compound & space group & case & functional & remark & result \\
\hline
ruthenium titanium oxide RuTi₂O₆ & P312 & - & r2SCAN & - & density ρ 5.228 g/cm^3; mean nearest-neighbor separation 1.969 Å; cell parameter a 4.928 Å; unit-cell edge length c 4.422 Å; average distance from the Ru site to its 6 nearest neighbors 1.985 Å \\
Y₄Si₂SeS & R3m & - & SevenNet-0 (machine-learned potential) & - & volume 24.2 Å3/atom \\
K₅AgO₂Se & P4/mmm & same cell size and shape as K₅AgO₂Po & AM05 & - & calculated bandgap 1.52 eV \\
Ba-Mg-In compound BaMgIn₃ & I4̄m2 & under 1 GPa pressure & HSEsol & - & DOS near EF (about ±0.2 eV) 0.260 states/eV per atom \\
potassium indium barium bromide KInBa₂Br₆ & R3 & - & BLYP & doubtful: it includes the strain energy of another functional's geometry & formation energy from the elements -2.10 eV/atom \\
hafnium phosphide Hf₃P₄ & C2/m & - & PET-MAD-S 1.6 (machine-learned potential) & - & volume 20.0 Å3/atom \\
cesium rubidium selenide Cs₃RbSe₂ & P4̄m2 & - & SevenNet-l3i5 (machine-learned potential) & - & Hill shear modulus 4.83 GPa; E_VRH 12.80 GPa; elastic tensor component C11 18.31 GPa; elastic tensor component C12 11.27 GPa; elastic tensor component C13 6.96 GPa; elastic tensor component C33 22.67 GPa \\
Ag-Cu compound AgCu₃ & P4/nmm & - & PET-MAD-S 1.6 (machine-learned potential) & - & formation energy from the elements 0.06 eV/atom \\
zirconium niobium carbide Zr₄NbC₄ & I4/m & - & r2SCAN & - & formation energy from the elements -0.91 eV/atom \\
infinite-layer SrCuO₂ & P4/mmm & - & LDA & - & DOS near EF (about ±0.2 eV) 0.185 states/eV per atom; ⟨vF⟩ 6.561 10⁵ m/s \\
NaIn3Sb2Te2 & P-4m2 & on the lattice of AgIn3Sb2Te2 & GW (G₀W₀@HSE06) & - & calculated bandgap 1.35 eV \\
CH4N2S & P-421m & - & r2SCAN & - & directionally averaged hole effective mass (harmonic mean) 2.291 m₀ \\